ωB97M-V//ωB97X-D3(BJ) run on gas-phase dissociation MoCl5(NHMe)⁻ → MoCl4(NHMe) + Cl⁻ (remark: not checked against measurements; far from the other functionals) finished: ΔE of dissociation at 0 K = 2.00 eV
ωB97M-V//ωB97X-D3(BJ) run on the gas-phase dissociation IrMe3⁻ → IrMe2⁻ + CH3 (remark: not checked against measurements; a ground state's spin is unsure) finished: ΔE of dissociation at 0 K = 2.33 eV
ωB97M-V//ωB97X-D3(BJ) run on the gas-phase dissociation Zn(SMe)⁻ → Zn + SMe⁻ (remark: not checked against measurements) finished: ΔE of dissociation at 0 K = 0.79 eV
ωB97M-V//ωB97X-D3(BJ) run on gas-phase dissociation SnH(OMe)3⁺ → SnH(OMe)2⁺ + OCH3 (remark: not checked against measurements) finished: ΔE of dissociation at 0 K = 1.40 eV